* VMnB (space group P-62m): r2SCAN meta-GGA colour CIELAB (L*) 82, colour CIELAB (a*) 2, colour CIELAB (b*) -4, colour CIELAB (C*) 4
* HfTeS (space group C2/m): r²SCAN+rVV10 colour CIELAB (L*) 67, colour CIELAB (a*) -2, colour CIELAB (b*) 10, colour CIELAB (C*) 10
* TaTe3 (space group Cmcm): r²SCAN+rVV10 colour CIELAB (L*) 71, colour CIELAB (a*) 1, colour CIELAB (b*) -5, colour CIELAB (C*) 5
* CaNi2RhGa4 (space group R-3m): r2SCAN meta-GGA colour CIELAB (L*) 77, colour CIELAB (a*) 1, colour CIELAB (b*) 8, colour CIELAB (C*) 8